Computed values

With r2SCAN+rVV10, we obtain for a lone Sn ad-atom on Mo(100) (remark: this method missed its lab check on barriers; the slab's magnetism may be an artefact) a lowest hopping diffusion barrier of 1.367 eV and an activation barrier for atomic exchange between the adatom and the surface layer of 1.618 eV. Calculations on the Si_i defect in stibnite (Sb2S3) with HSE06 (remark: a further charge may be stable; a lower state may be missing; this method missed its lab check) yield a highest stable charge state of 4 e and a minimum stable charge q_min of 0.00 e. With HSE06, we obtain for the Zn_La defect in hexagonal La2O3 in P-3m1 (charge +1, spin 1, about Cs symmetry, nucleus: La with 7 O at 2.30 to 2.70 Å, 2.7 Å from the atom with the most spin, mean of 2 alike) (remark: a lower, rearranged state exists; the isotropic part lacks core polarization) a ¹³⁹La isotropic hyperfine coupling constant of -4.46 MHz and an anisotropic HF constant b of ¹³⁹La (defined by A∥ = a + 2b) of 12.7 MHz. With r²SCAN, we obtain for CdTe (F-43m) with Cu on 3.12% of the Cd sites (4.5×10²⁰ cm⁻³) (periodic array of neutral dopants, at the undoped r2SCAN+rVV10 lattice, no spin-orbit coupling) (remark: not checked against measurements) a calculated host Eg without dopants of 1.211 eV. With HSE06 on r2SCAN geometries, we obtain for an O atom (bonded to 2 In and 2 Zn; 2.48 Å from the defect) at an O vacancy holding one H (charge +1; as H on metal; the missing O was bonded to 2 In and 2 Zn; nearest metals In at 1.9 Å, Zn at 2.0 Å, Zn at 2.2 Å, In at 3.0 Å and Ga at 3.0 Å) in amorphous oxide with a metal composition of In:Ga:Zn = 1:1:4 (remark: such values missed their lab check; a learned potential made the glass) a ¹⁷O quadrupolar coupling constant C_Q of -2.88 MHz. With ωB97X-D3(BJ), we obtain for the gas-phase reaction WCl5 + CH3CH2OH → W(CH3CH2O)Cl4 + HCl a bond length r(W–Cl) (reactant 1, reacting bond) of 2.30 Å, a Mayer bond order in reactant 1 of the W–Cl bond involved in the reaction of 1.10, a Hirshfeld atomic charge on tungsten in reactant 1 of 0.51 e, a H–O interatomic distance for the bond undergoing reaction in the second reactant of 0.96 Å and a BO_Mayer(H–O) of the reacting bond in reactant 2 of 0.98. With HISS, we obtain for the Cr_Ge defect in rutile GeO2 in P42/mnm (total spin moment of 2 μB in the 0 charge state and 3 μB in the -1 charge state) (remark: this method missed its lab check) a transition level ε(0/-) measured from the VBM of 1.68 eV and a transition level ε(0/-) measured down from the CBM of 3.36 eV. Calculations on a Cl atom (in Cl3Si; bonded to Si; one of 2 alike) of reacted SiCl4 (split into Cl3Si (on S and Zn) and Cl (on Zn)) on bare zinc-blende ZnS(110) (at a coverage of 0.82/nm²) with r2SCAN+rVV10 (remark: other products may be lower) yield a r(Cl-Si) of 2.03 Å and a perpendicular height above the outermost heavy atom of the adsorbate-free substrate of 4.5 Å. Calculations on an ordered monolayer of the carboxylic acid C12H24O2 (R-COOH → RCOO* + H*, R = undecyl, H* on a surface anion) on bare (10-10) surface of AlN (molecular coverage 3.24 nm⁻², 1 per periodic cell) with optB88-vdW on rev-vdW-DF2 geometries (remark: not checked against measurements) yield a per-molecule reaction energy ΔEr (from the uncoated surface and gaseous reactant, ΔEr < 0 favorable) of -5.82 eV. With LC-ωPBE-D3(BJ)/SMD//B3LYP-D4 with no outer waters and a literature proton hydration energy, we obtain for the dissociation of [Cd(C2H5O7P2)(H2O)4]⁻ into [Cd(C2H4O7P2)(H2O)4]²⁻ and H⁺ in water (ligand, in any protonation state: 1-hydroxyethane-1,1-diphosphonate) (remark: the same calculation in ωB97M-V/SMD missed its lab check; the method's mean absolute error on like measurements is 4.1 log units) a dissociation constant (pKa, 25 °C) of 12.7. With harmonic transition-state theory on RPBE//rev-vdW-DF2, we obtain for Si3H8* → SiH3SiHSiH3* + H* on Si-terminated IrSi(011) (b < a < c) with 7.6 Si nm⁻² preadsorbed (1.57 nm² surface supercell) (remark: the reactant is unbound in this method, so this means little) a log10(k1/s⁻¹), forward step, T = 200 °C of 10.0, a log10(k1/s⁻¹), forward step, T = 300 °C of 10.3 and a log10(k1/s⁻¹), forward step, T = 400 °C of 10.5. Calculations on AlH3I adsorbed on Al-terminated D023-ZrAl3(110) with rev-vdW-DF2 yield a nearest-neighbor distance from adsorbate Al to surface Al of 2.71 Å, a shortest Al–Zr bond length between adsorbate and surface of 2.83 Å, a shortest H–Al bond length between adsorbate and surface of 1.73 Å, a shortest I–Al bond length between adsorbate and surface of 2.85 Å, a longest aluminum-hydrogen bond length in the adsorbate of 1.90 Å and an Al-I bond length of the adsorbed species of 2.73 Å. With rev-vdW-DF2, we obtain for Ir(acac)3 adsorbed on Zn-precovered Ir(111) (15.5 Zn/nm²) (1.61 nm² cell, acac: acetylacetonate) (remark: this method missed its lab check on clean surfaces; the clean surface was searched harder than the layer; it binds differently on the clean surface) a change in E_ads with respect to the pristine surface (positive = less strongly bound) of 1.72 eV. With r²SCAN, we obtain for one argon atom introduced into the amorphous Ta4N5 structure (not ZPE-corrected, mean across cells) (remark: not checked against measurements; a cell of the glass isn't fully settled; the settled glass's own saddles weren't calculated, which makes the barrier unsure; a most stable site has a host atom moved to another place, and a lower one may have been missed; leaves out a cell with no converged saddle; for H in metallic glasses such barriers are mostly above the measured ones; a learned potential made the glass) an Ea,diff of 5.05 eV. With HISS, we obtain for V_O defect in the interface region of HfO2 on GaN(0001) (0.8 Å into the amorphous HfO2 from interface 1, the Ga face, (0001), of GaN against HfO2, total charge +1, reaction: H in the O vacancy → the vacancy + H on a nearby anion) (remark: one path at one site in one model; not checked against measurements) a forward reaction barrier of 2.25 eV. Calculations on an O atom (bonded to 2 In and 2 Ga; 3.75 Å from the defect) at interstitial H (charge +1; as a hydroxyl; nearest metals Ga at 2.4 Å, Ga at 2.5 Å, In at 3.0 Å, Ga at 3.2 Å and Ga at 3.3 Å) in amorphous indium gallium oxide with an atomic In:Ga ratio of 1:2 with r²SCAN (remark: not checked against measurements; a learned potential made the glass; includes a lasting rearrangement of the glass; without the cell's charged background, about 0.2 eV higher per unit of positive charge; with the core hole its sign may differ) yield an O 1s BE shift (initial state only) vs. mean O BE of the defect-free film of -0.05 eV and an initial-state contribution to the O 1s binding energy shift, referenced to the same atom with no defect present of 0.06 eV. With one-shot HSE06 on r2SCAN+rVV10 orbitals and geometries, we obtain for an unsupported 5-cation-layer ZrO2 (111) slab cleaved from the centrosymmetric orthorhombic Pbcn phase (O exchanged for NH on both surfaces at 2 per 48 Å² each, indexed to lattice parameters 5.0, 5.6 and 5.2 Å) (remark: not checked against measurements; the Pbcn crystal isn't quite a minimum; it may have no barrier to the lower form; sensitive to the arrangement of H; only metastable; the k-mesh can miss a band edge) an electron affinity χ (two-surface average) of 1.49 eV and a calculated band gap (counting any surface states) of 4.95 eV. Calculations on one chlorine atom introduced into the amorphous Ru37Ta37N26 structure (in one cell, at the highest saddle of the easiest endless path, with nearby atoms Ru 2.23, Ru 2.26, Ta 2.37, Ta 2.40, Ru 2.48, Ta 2.90 Å away, without zero-point energy) with RPBE on rescaled r2SCAN geometries (remark: not checked against measurements; a most stable site has a host atom moved to another place, and a lower one may have been missed; an unconverged hop may be higher; for H in metallic glasses such barriers are mostly above the measured ones; a learned potential made the glass) yield an Ea,diff of 3.19 eV. With transition-state theory on r2SCAN+rVV10, we obtain for a single Al adatom at an A step (with a square microfacet) of Mg(0001) (remark: this method missed its lab check on barriers; the adatom is metastable, as it's lower once it enters or rearranges the surface) an interlayer mass-transport rate per path, hopping mechanism, downward, at 25 °C of 150000 s⁻¹, an interlayer mass-transport rate per path, hopping mechanism, downward, at 100 °C of 4e+06 s⁻¹, an interlayer mass-transport rate per path, hopping mechanism, downward, at 250 °C of 1.7e+08 s⁻¹ and an interlayer mass-transport rate per path, hopping mechanism, downward, at 400 °C of 1.3e+09 s⁻¹. Calculations on AlCl2I* on Al-terminated NiAl(100) with rev-vdW-DF2 (remark: this method missed its lab check on binding energies; some starts fell apart, so it may be short-lived) yield a harmonic-oscillator adsorption free energy at 10 Pa, 200 °C of -1.58 eV, a harmonic-oscillator adsorption free energy at 10 Pa, 300 °C of -1.32 eV and a harmonic-oscillator adsorption free energy at 10 Pa, 400 °C of -1.06 eV. Calculations on an O atom (bonded to 4 Zn; 2.46 Å from the defect) at an O vacancy holding one H (charge -1; as H on metal; the missing O was bonded to 1 Ga and 3 Zn; nearest metals Ga at 1.6 Å, Zn at 1.7 Å, Zn at 2.1 Å, Zn at 2.2 Å and Zn at 3.0 Å) in amorphous gallium zinc oxide with an atomic Ga:Zn ratio of 1:5 with LAK on r2SCAN geometries (remark: such values missed their lab check; a learned potential made the glass; it may ionize in a larger cell; metals trap two of the electrons, and in HSE06 such forms are almost never as stable as charge +1) yield a ¹⁷O quadrupolar coupling constant C_Q of 2.28 MHz. With B3LYP-D4/C-PCM, we obtain for the second intermediate in the aqueous cleavage of the Si-N bond of Si(NH2)F2-N(SiH3)2 (a cluster model of silicon nitride) by HO2⁻ (keeping its O-O bond) (3 further explicit waters, etchant at 1 mol/L, associative path; at this point: adduct) a Si–N(leaving group) distance of 1.745 Å, a new Si–O bond length of 1.678 Å and a bond angle between the newly attached and departing groups of 127 degrees. Calculations on the reaction SiFN(CH3)2* → SiN(CH3)2* + F* on Co/Si-terminated CoSi2(110) with harmonic transition-state theory on RPBE//rev-vdW-DF2 (remark: the surface itself rearranges) yield a log10(k1/s⁻¹), forward step, T = 200 °C of 12.4, a log10(k1/s⁻¹), forward step, T = 300 °C of 12.8 and a log10(k1/s⁻¹), forward step, T = 400 °C of 13.1. Calculations on the H_N defect in β-Si3N4 in P63/m (N site at Wyckoff position 2c (3-fold axis), charge state 0, relaxed geometry with off-site H) with r2SCAN + T-matrix (remark: not checked against measurements; this method makes the pure crystal's conductivity far too high; rough, as an atom is too loosely held to be harmonic) yield a first (lowest) phonon-scattering resonance frequency, from phase shifts, whether sharp or broad of 4.8 THz. Calculations on the reaction AlH3(N(CH3)3)* → AlH2(N(CH3)3)* + H* on Al-terminated RuAl(100) precovered with 1.9 dmbd per nm² (1.61 nm² cell, dmbd: 2,3-dimethylbutadiene) with RPBE//rev-vdW-DF2 (remark: the clean surface's cell may differ in width) yield a ΔETS relative to the clean surface (gas-phase reference for both) of 0.61 eV. With rev-vdW-DF2, we obtain for solid Fe2(C3H6Se2)(CO)6 (C3H6Se2 has SMILES [Se-]CCC[Se-]) (molecular crystal, space group P21, 2 formula units per primitive cell, an ordered model of a disordered crystal) an intermolecular d_min(Fe···O) of 3.89 Å. With HSE06 on r2SCAN geometries, we obtain for a Zn atom (bonded to 5 O at 1.99 to 2.39 Å) in amorphous indium zinc oxide with an atomic In:Zn ratio of 5:1 (melt-quench model no. 4, without defects) (remark: such values missed their lab check; a learned potential made the glass; the sign means little, as η is near 1) a ⁶⁷Zn quadrupolar coupling constant C_Q of 17.1 MHz. With r²SCAN, we obtain for In2O3 (Ia-3) with I on 4.17% of the O sites (1.9×10²¹ cm⁻³) (periodic array of neutral dopants, at the undoped r2SCAN lattice, no spin-orbit coupling) (remark: not checked against measurements) a ΔE on doping of the lowest split VBM level of -0.188 eV, a spectral weight of the lowest VBM-derived level of 14 %, a change in energy with doping of the next-to-lowest level arising from valence band edge splitting of -0.099 eV, a VBM spectral weight (second split component from the bottom) of 7 %, a ΔEVB of the third-lowest split valence band edge level on doping of -0.028 eV and a spectral weight of level 3 (third-lowest in energy) of the split valence band edge of 51 %. Calculations on CH3N(ads) → CH3(ads) + N(ads) on Al-terminated Ni2Al3(10-11) with rev-vdW-DF2 yield a TS C···N distance (bond cleavage) of 2.07 Å, a magnitude of the TS imaginary frequency with the slab atoms held fixed of 631 cm^-1, a transition-state net Bader charge of the adsorbate of -2.19 e and an E_ZPE(TS) − E_ZPE(IS) of -0.14 eV. With rev-vdW-DF2, we obtain for the reaction Mo(NH3)(PF3)* → Mo(NH3)* + PF3* on Mo/N-terminated β-Mo2N(001) (remark: this method puts whole depositions too far uphill) a ΔE_rxn (species adsorbed separately) of -0.20 eV. Calculations on the reaction OH(surface) + HCl(g) → Cl(surface) + H2O(g) on hydroxylated α-Al2O3(1-102), with 4.1 terminal OH and 4.1 bridging OH per nm², after replacing 8.2 OH per nm² by Cl (1.22 nm² cell) with HSE06//r2SCAN+rVV10 (remark: not checked against measurements; a rebuilt layer, which a real surface needn't reach; the starting surface has a lower form) yield an average ΔE of reaction over the coverage range from zero to the present coverage of 0.26 eV and a mean energy of reaction for raising the coverage from 5.8 per nm² to this value of 0.71 eV. Calculations on an O vacancy near the SiO2/Si0.75Ge0.25(001) interface, Si0.75Ge0.25 coherently strained to Si (5.7 Å into the amorphous SiO2 from interface 1, total charge 0, reaction: Si-Si + HCl → Si-Cl + H-Si) with HISS + transition-state theory with a kT/h prefactor (remark: one path at one site in one model; an end point may not be fully relaxed; may include a change elsewhere in the stack; more than one step, with one saddle converged; the reactants have a lower arrangement; not checked against measurements) yield a log10 kf (kf in s⁻¹, ZPE-corrected) at 125 °C of -4.3 and a log10 kf (kf in s⁻¹, ZPE-corrected) at 400 °C of 3.0.